Simulation summary

wurtzite GaN (P63mc), Ca on Ga's site next to Si on Ga's site, charge 0, C1 symmetry, local vibrational mode: the highest of 9, mainly a stretch of N-Si
functional: r2SCAN meta-GGA
share of the mode's kinetic energy (on an N 1.72 Å from the defect's Si): 0.72
share of the mode's kinetic energy (on the defect's Si): 0.23
angle of the motion from the c axis (for the defect's Si): 68 degrees

4H-SiC, Mg dopant on a Si site neighboring a vanadium dopant on a Si site, 4H polytype, charge 0, Cs symmetry, local vibrational mode: the 3rd highest of 3, mostly of atoms other than the defect's Mg, in a phonon gap
functional: r2SCAN meta-GGA
share of the mode's kinetic energy (on a C 2.13 Å from the defect's Mg): 0.56
share of the mode's kinetic energy (on a nearby Si, the highest in share of 3 such): 0.08
share of the mode's kinetic energy (on a nearby Si, the 2nd highest in share of 3 such): 0.07
share of the mode's kinetic energy (on a nearby Si, the 3rd highest in share of 3 such): 0.06
share of the mode's kinetic energy (on a C 2.14 Å from the defect's Mg): 0.04
share of the mode's kinetic energy (on the defect's Mg): 0.03

cubic BAs (F4̄3m), C_As-V_B complex, charge 0, C3v symmetry, local vibrational mode: the 2nd highest of 5, mostly of atoms other than the defect's C, 2-fold degenerate, in a phonon gap
functional: r2SCAN meta-GGA
remark: another spin is lower in r2SCAN; less sure, as it changed much with one k-point
share of the mode's kinetic energy (on a B 1.62 Å from the defect's C, the highest in share of 3 such): 0.17
share of the mode's kinetic energy (on a B 1.62 Å from the defect's C, the 2nd highest in share of 3 such): 0.12
share of the mode's kinetic energy (on a B 1.62 Å from the defect's C, the 3rd highest in share of 3 such): 0.09
share of the mode's kinetic energy (on a nearby B, the highest in share of 5 such): 0.08
share of the mode's kinetic energy (on a nearby B, the 2nd highest in share of 5 such): 0.07
share of the mode's kinetic energy (on a nearby B, the 3rd highest in share of 5 such): 0.06

ferroelectric orthorhombic HfO₂, C_O-Hᵢ complex, charge +1, at a 3-fold site of O, C1 symmetry, local vibrational mode: the 2nd highest of 4, a bend or wag of H across its bond to C
functional: r2SCAN meta-GGA
share of the mode's kinetic energy (on the defect's H): 0.91
share of the mode's kinetic energy (on the defect's C): 0.05
share of the mode's kinetic energy (on an O 1.57 Å from the defect's C): 0.04